Simulation summary

Q: What does DFT-r2SCAN give for Rb2MnF4 (C2/m)?
A: The largest spin moment on one atom is 4.577 μB.

Task: estimate the SOGGA result for Ba2CuGe2O7 (P-42_1m).
Answer: largest spin moment on one atom 0.607 μB

Q: What does rMS-RPBEl give for Li2CoCrO4 (P2/m)?
A: The largest spin moment on one atom is 2.748 μB.

Q: What does DFT-r2SCAN give for a two-dimensional (2D) nanosheet of MgVI4?
A: The largest spin moment on one atom is 2.805 μB.

Task: estimate the DFT-PBEsol result for H8CdCuO4Cl4 (P-1).
Answer: largest spin moment on one atom 0.581 μB

Q: What does DFT-r2SCAN give for a Co_Mn center in MnAu5Al (P4/mmm) (1/4 substitution)?
A: The largest spin moment on one atom is 4.521 μB.

Q: What does MVS give for VNbO4 (C2/m)?
A: The largest spin moment on one atom is 1.731 μB.

Q: What does LDA+U give for NpO2F2 (R-3m)?
A: The largest spin moment on one atom is 1.133 μB.